Computed values

Compound & Symmetry & Case & Method & Remark & Result \\
\hline
cubic gallium arsenide & F-43m, #216 & strained along the (111) plane normal, no lateral cell relaxation & RPBE & past the first instability in r2SCAN & true stress in tension at 15% strain 9.37 GPa; true stress in tension at 15.8% strain 9.16 GPa; true stress in tension at 16.5% strain 8.94 GPa; true stress in tension at 18% strain 8.36 GPa \\
orthorhombic nickel monosilicide & Pnma, #62 & isostructural with MnP, axes chosen so that b < a < c, pulled parallel to [110], only the axial stress nonzero & PBEsol & not well converged with the k-mesh, so an early peak may not be real & true stress in tension at 12.5% strain 19.6 GPa; true stress in tension at 12.8% strain 19.3 GPa; true stress in tension at 13.1% strain 7.35 GPa; true stress in tension at 13.8% strain 6.00 GPa; true stress in tension at 15% strain 4.62 GPa \\
TiN & Fm-3m & under a constant hydrostatic pressure of 4 GPa, in tension along [100], other stresses relaxed, stress and strain counted from the hydrostatic state & r2SCAN & - & true stress in tension at 1% strain 5.88 GPa; true stress in tension at 2.5% strain 13.4 GPa; true stress in tension at 5% strain 23.1 GPa; true stress in tension at 7.5% strain 30.1 GPa \\
hexagonal tungsten carbide & P-6m2, #187 & WC structure, under uniaxial tensile stress along [10-10] & r2SCAN & - & true stress in tension at 1% strain 6.36 GPa; true stress in tension at 2.5% strain 15.6 GPa; true stress in tension at 5% strain 29.4 GPa; true stress in tension at 7.5% strain 41.9 GPa; true stress in tension at 10% strain 52.7 GPa; true stress in tension at 12.5% strain 61.5 GPa \\
cubic ruthenium & Fm-3m, #225 & stretched along [111], otherwise unconstrained & PBEsol & past the first instability in r2SCAN & true stress in tension at 5% strain 26.8 GPa; true stress in tension at 7.5% strain 36.7 GPa; true stress in tension at 10% strain 44.2 GPa; true stress in tension at 12.5% strain 49.5 GPa; true stress in tension at 15% strain 52.7 GPa; true stress in tension at 17.5% strain 54.2 GPa \\
cubic rhodium & Fm-3m, #225 & stretched along [100], otherwise unconstrained & RPBE & past the first instability in r2SCAN & true stress in tension at 12.5% strain 26.5 GPa; true stress in tension at 15% strain 28.3 GPa; true stress in tension at 17.5% strain 29.4 GPa; true stress in tension at 20% strain 30.2 GPa; true stress in tension at 22.5% strain 31.0 GPa; true stress in tension at 25% strain 31.6 GPa \\
cubic boron nitride & F-43m, #216 & stretched along [100], otherwise unconstrained & PBEsol & past the first instability in r2SCAN & true stress in tension at 27.5% strain 160.4 GPa; true stress in tension at 30% strain 168.1 GPa; true stress in tension at 32.5% strain 174.6 GPa; true stress in tension at 35% strain 179.8 GPa; true stress in tension at 37.5% strain 183.6 GPa; true stress in tension at 40% strain 186.3 GPa \\
hexagonal silicon carbide & P63mc, #186 & 4H phase, strain applied normal to the (10-10) plane with in-plane lattice vectors fixed & PBEsol & - & true stress in tension at 1.2% strain 5.81 GPa; true stress in tension at 3% strain 14.0 GPa; true stress in tension at 6% strain 26.2 GPa; true stress in tension at 9% strain 36.4 GPa; true stress in tension at 12% strain 44.3 GPa; true stress in tension at 15% strain 49.7 GPa \\
NiAl & Pm-3m & in tension along [111], other stresses relaxed & PBEsol & - & true stress in tension at 1% strain 2.87 GPa; true stress in tension at 2.5% strain 6.70 GPa; true stress in tension at 5% strain 12.0 GPa; true stress in tension at 7.5% strain 16.0 GPa; true stress in tension at 10% strain 19.0 GPa; true stress in tension at 12.5% strain 21.0 GPa \\
Ta & Im-3m & under a constant hydrostatic pressure of 8 GPa, in tension along [100], other stresses relaxed, stress and strain counted from the hydrostatic state & RPBE & - & true stress in tension at 15% strain 14.1 GPa; true stress in tension at 16.6% strain 14.3 GPa; true stress in tension at 17.5% strain 14.3 GPa; true stress in tension at 18.1% strain 14.1 GPa; true stress in tension at 18.8% strain 13.6 GPa; true stress in tension at 20% strain 12.7 GPa \\
cubic tungsten & Im-3m, #229 & constant hydrostatic P = −2 GPa, tension ∥ [100], other σij relaxed, σ and ε referenced to the state under P alone & r2SCAN & - & true stress in tension at 1% strain 4.42 GPa; true stress in tension at 2.5% strain 10.4 GPa; true stress in tension at 5% strain 18.7 GPa; true stress in tension at 7.5% strain 25.2 GPa; true stress in tension at 10% strain 29.4 GPa; true stress in tension at 12.5% strain 30.8 GPa \\
Al & Fm-3m & under a constant hydrostatic pressure of 4 GPa, in tension along [111], other stresses relaxed, stress and strain counted from the hydrostatic state & RPBE & - & true stress in tension at 15% strain 11.0 GPa \\
Si & Fd-3m & in tension along [100], other stresses relaxed & RPBE & - & true stress in tension at 30% strain 25.0 GPa \\
trigonal silica & P3121, #152 & α-quartz type, uniaxial deformation normal to (0001), no lateral cell relaxation & RPBE & - & true stress in tension at 12% strain 19.5 GPa; true stress in tension at 15% strain 24.4 GPa; true stress in tension at 18% strain 29.1 GPa; true stress in tension at 21% strain 33.6 GPa; true stress in tension at 24% strain 37.7 GPa; true stress in tension at 27% strain 41.4 GPa \\
cubic iridium & Fm-3m, #225 & constant hydrostatic P = 8 GPa, tension ∥ [100], other σij relaxed, σ and ε referenced to the state under P alone & r2SCAN & past the first instability in r2SCAN & true stress in tension at 12.5% strain 48.3 GPa; true stress in tension at 15% strain 52.3 GPa; true stress in tension at 17.5% strain 54.9 GPa; true stress in tension at 20% strain 56.4 GPa; true stress in tension at 22.5% strain 56.9 GPa; true stress in tension at 25% strain 57.2 GPa \\
indium phosphide & F-43m, #216 & ordered alloy with scandium at a site fraction x = 1/8 on the indium sublattice, In7ScP8 (F-43m), uncharged cell, stretched in the [111] direction with all other strains free to relax & r2SCAN & - & true stress in tension at 1% strain 0.98 GPa; true stress in tension at 2.5% strain 2.47 GPa; true stress in tension at 5% strain 4.90 GPa; true stress in tension at 7.5% strain 7.21 GPa; true stress in tension at 10% strain 9.25 GPa; true stress in tension at 12.5% strain 10.9 GPa \\
cubic silver & Fm-3m, #225 & stretched along [110], otherwise unconstrained & PBEsol & - & true stress in tension at 1% strain 0.85 GPa; true stress in tension at 2.5% strain 1.85 GPa; true stress in tension at 5% strain 2.91 GPa; true stress in tension at 6.2% strain 3.12 GPa; true stress in tension at 7.5% strain 3.23 GPa; true stress in tension at 8.8% strain 3.15 GPa \\
Mo & Im-3m & in tension along [221], other stresses relaxed & PBEsol & - & true stress in tension at 15% strain 27.3 GPa; true stress in tension at 17.5% strain 30.0 GPa; true stress in tension at 20% strain 32.3 GPa \\
cubic niobium & Im-3m, #229 & stretched along [110], otherwise unconstrained & PBEsol & past the first instability in r2SCAN & true stress in tension at 15% strain 16.7 GPa; true stress in tension at 17.5% strain 19.8 GPa; true stress in tension at 20% strain 22.5 GPa; true stress in tension at 22.5% strain 24.7 GPa; true stress in tension at 25% strain 26.5 GPa; true stress in tension at 27.5% strain 27.9 GPa \\
gallium nitride & P63mc, #186 & ordered alloy with aluminum at a site fraction x = 1/6 on the gallium sublattice, wurtzite, charge-neutral Ga5AlN6 supercell, space group P31m, uniaxial tension along [0001], other stress components relaxed & r2SCAN & - & true stress in tension at 1% strain 3.66 GPa; true stress in tension at 2.5% strain 9.17 GPa; true stress in tension at 5% strain 17.7 GPa; true stress in tension at 7.5% strain 25.4 GPa; true stress in tension at 10% strain 31.6 GPa; true stress in tension at 12.5% strain 35.3 GPa \\
RuAl & Pm-3m & in tension along [110], other stresses relaxed & PBEsol & - & true stress in tension at 15% strain 31.5 GPa \\
cubic copper & Fm-3m, #225 & strained along the (110) plane normal, no lateral cell relaxation & RPBE & past the first instability in r2SCAN & true stress in tension at 33% strain 17.1 GPa; true stress in tension at 33.8% strain 17.1 GPa; true stress in tension at 34.5% strain 17.1 GPa; true stress in tension at 35.2% strain 17.1 GPa; true stress in tension at 36% strain 17.2 GPa; true stress in tension at 36.8% strain 17.2 GPa \\
rhombohedral alumina & R-3c, #167 & corundum phase, under uniaxial tensile stress in the [0001] direction & PBEsol & past the first instability in r2SCAN & true stress in tension at 15% strain 55.5 GPa; true stress in tension at 17.5% strain 61.1 GPa; true stress in tension at 20% strain 63.6 GPa; true stress in tension at 21.2% strain 62.9 GPa; true stress in tension at 22.5% strain 61.6 GPa \\
hexagonal tantalum nitride & P-6m2, #187 & WC structure, under uniaxial tensile stress along [2-1-10] & RPBE & - & true stress in tension at 30% strain 55.6 GPa \\